1. chalcopyrite CdGeAs2: PBE0@PBE (remark: doubtful: the gap is so narrow that the bands may be crossed or inverted) calculated band-gap energy 0.06 eV [measured: band gap = 0.53 eV (0 K)]
2. MgGeO3 in I4/mcm: LDA electron band mass 0.30 m_e